DFT results

PBE with spin-orbit coupling, by independent particles and with the shift to HSE06's gap gives chalcopyrite AgAlTe2 (gap: HSE06, wavelength: 589, thickness: 500) an independent-particle electronic dielectric constant ε∞ with SOC of 7.82.